DFT results

We ran GGA-PBEsol on polar orthorhombic (Pca21) HfO2 with Li on 6.25% of the cation sites and compensating vacancies on 4.69% of the O sites (stress-free, one quasi-random Hf30Li2O61 cell, single domain, axis 1 the long one and 3 along the polarization as counted from fluorite) (remark: not checked against measurements) and found that its d$_{33}$,f of a substrate-clamped film along the c axis is -1.15 pm/V.
When ZnO (wurtzite), Cd content 8.33% of cation sites ((0001) film at -1% biaxial strain, one quasi-random Zn44Cd4O48 cell, single domain) is calculated with r²SCAN (remark: the same calculation in r2SCAN+rVV10 missed its lab check), the out-of-plane d$_{33}$,f of a substrate-clamped film is 5.17 pm/V.
When polar orthorhombic (Pca21) HfO2 with La on 6.25% of the cation sites and compensating vacancies on 1.56% of the O sites ((111) film at +3% biaxial strain, one quasi-random Hf30La2O63 cell, single domain, axis 1 the long one and 3 along the polarization as counted from fluorite) is calculated with r2SCAN+rVV10 (remark: not checked against measurements), the out-of-plane d$_{33}$,f of a substrate-clamped film is -0.72 pm/V.
When polar orthorhombic (Pca21) HfO2 with La on 6.25% of the cation sites and V on 6.25% of the cation sites (stress-free, one quasi-random Hf28La2V2O64 cell, single domain, axis 1 the long one and 3 along the polarization as counted from fluorite) is calculated with r²SCAN (remark: not checked against measurements; functionals disagree widely), the d$_{33}$,f of a substrate-clamped film along the c axis is -2.32 pm/V.
When polar orthorhombic (Pca21) Hf0.5Zr0.5O2 with Sn on 6.25% of the cation sites ((111) film at -2% biaxial strain, one quasi-random Hf15Zr15Sn2O64 cell, single domain, axis 1 the long one and 3 along the polarization as counted from fluorite) is calculated with DFT-LDA (remark: not checked against measurements), the out-of-plane d$_{33}$,f of a substrate-clamped film is -2.75 pm/V.
We ran GGA-PBEsol on wurtzite GaN with 16.7% Mg and 16.7% Ti on the cation sublattice ((0001) film at +2% biaxial strain, one quasi-random Ga32Mg8Ti8N48 cell, single domain) (remark: the same calculation in r2SCAN+rVV10 missed its lab check) and found that its out-of-plane d$_{33}$,f of a substrate-clamped film is 7.06 pm/V.
We ran r²SCAN on ZnS (wurtzite), Ca content 33.3% of cation sites (stress-free, one quasi-random Zn32Ca16S48 cell, single domain) (remark: not checked against measurements) and found that its d$_{33}$,f of a substrate-clamped film along the c axis is 16.36 pm/V.